At the HSE06 (relaxed in HSE06) level, nitrogen substituting for oxygen in amorphous InGaZnO4 (at an O site originally bonded to Zn at 1.96 Å, In at 2.03 Å, In at 2.08 Å) (remark: a learned potential made the glass; not checked against measurements, and a related check on crystals missed; the RPA puts such levels lower in energy; one site in one model) shows a transition level below conduction band (+1/-1) of 0.80 eV.